Calculated properties

compound & symmetry & theory & remark & result \\
\hline
RaSnCl5F & Cm & r²SCAN & doubtful & hole mass (harmonic mean over directions) 1.898 m_e \\
trigonal YLiS$_{2}$ & P$\bar{3}$m1 & GGA-PBEsol & - & hole mass (harmonic mean over directions) 0.532 m_e; shear modulus (Hill average) 28.12 GPa; Young's modulus (Hill average) 70.51 GPa; elastic constant C11 119.1 GPa; elastic constant C12 34.66 GPa \\